InMe3 adsorbed on bare amorphous HfO2, coverage 0.84 per nm², reacted: split into InC2H6 (on O) and CH3 (on Hf), 1 In-C bond opened by RPBE-D3//r2SCAN+rVV10 (remark: not checked against measurements; one small patch, and a learned potential made the glass; other products may be lower) → reactive adsorption energy from the gas (negative if exothermic) -1.63 eV
adsorbed MoO2Cl2 on fluorinated bixbyite-phase In2O3(111) with an F density of 10.1 nm⁻², coverage 0.56 per nm², reacted: MoO2FCl2 (with F from the surface, on F and In) by rev-vdW-DF2//r2SCAN+rVV10 (remark: not checked against measurements; one of several forms of this termination; other products may be lower) → reactive adsorption energy from the gas (negative if exothermic) -1.33 eV